Ca₂AuN (space group R-3m) by MACE-MPA-0 (machine-learned potential) => C44 29.89 GPa, VRH Poisson's ratio 0.293, aggregate compressional wave velocity VP 3.943 km s⁻¹, isotropic aggregate VS 2.135 km s⁻¹, Debye characteristic temperature from elastic data 258.4 K
Na2InGaTe4 (space group I-4), at 8 GPa by GGA-PBEsol => theoretical energy gap 0.00 eV
IrAsTe (space group Pmn2₁), biaxial ε∥ = -1%, (100) plane by GGA-PBEsol => frequency of the lowest Γ-point optical mode (negative values denote imaginary frequencies) 96.05 cm^-1
YZnGa (space group P6₃mc), P = 4 GPa by HSE12 => frequency of the lowest Γ-point optical mode (negative values denote imaginary frequencies) 123.5 cm^-1